Computed values

| Compound | System | Theory | Remark | Nuclear quadrupole coupling constant C_Q of ¹⁷O [MHz] |
|---|---|---|---|---|
| amorphous InGaZnO4 generated with a cooling rate of 270 K/ps | O atom (bonded to 1 Ga and 3 Zn; 3.63 Å from the defect) at an O vacancy holding one H (charge -1; as H on metal; the missing O was bonded to 2 In and 1 Ga; nearest metals Zn at 1.7 Å, In at 2.0 Å, In at 2.5 Å, Zn at 3.0 Å and Ga at 3.5 Å) | HSE06 on r2SCAN geometries | such values missed their lab check; a learned potential made the glass; it may ionize in a larger cell; metals trap two of the electrons, and in HSE06 such forms are almost never as stable as charge +1 | -2.97 |